DFT results

* diamond-cubic germanium (space group No. 227), Co at a substitutional site (Co_Ge), at the measured lattice, charge -2, spin 3/2, about Td symmetry, nucleus: Ge with 1 Co at 2.35 Å and 3 Ge at 2.45 Å, 2.35 Å from the atom with the most spin, mean of 4 alike: r²SCAN on HSE06 geometries (remark: the isotropic part lacks core polarization) isotropic component of the germanium-73 hyperfine tensor -12.3 MHz, ⁷³Ge dipolar hyperfine constant T (A∥ = a_iso + 2T) -0.28 MHz
* rutile GeO2 (space group P42/mnm), Hg on Ge's site, charge -1, spin 1/2, about D2h symmetry, nucleus: Ge with 6 O at 1.78 to 1.93 Å, 3.5 Å from the atom with the most spin, mean of 4 alike: r²SCAN on HSE06 geometries (remark: the isotropic part lacks core polarization) isotropic component of the germanium-73 hyperfine tensor 1.57 MHz, ⁷³Ge dipolar hyperfine constant T (A∥ = a_iso + 2T) -0.05 MHz
* zinc-blende SiGe, substitutional Cd impurity at the Si site (Cd_Si), an ordered alloy, charge -1, spin 1/2, about Cs symmetry, nucleus: Ge with 4 Si at 2.39 to 2.40 Å, 3.79 Å from the atom with the most spin: r²SCAN on HSE06 geometries (remark: sensitive to the k-mesh; the isotropic part lacks core polarization) isotropic component of the germanium-73 hyperfine tensor -7.03 MHz, ⁷³Ge dipolar hyperfine constant T (A∥ = a_iso + 2T) -1.97 MHz